Calculated properties

monoclinic LiZr2N3 (C2/m, #12), gap: HSE06, wavelength: 589, thickness: 500
functional: an independent-particle absorption spectrum with spin-orbit coupling (PBE, with HSE06's shift)
computed blueshift of the optical absorption onset from the electronic band gap, spin–orbit effects included: 0.76 eV
polarization anisotropy of the absorption onset with spin-orbit coupling: 0.18 eV
α_SOC(589 nm): 0.55 per μm
upper limit of solar power conversion efficiency (PCE) for a 500 nm film with SOC included: 13.9 %
n(589 nm) with SOC: 3.57
SOC-included refractive-index anisotropy Δn at 589 nm: 0.214

orthorhombic Lu(BF4)F2 (Pca21, #29)
functional: hybrid DFT (HSE06)
computed minimum vertical gap between the valence and conduction bands: 9.88 eV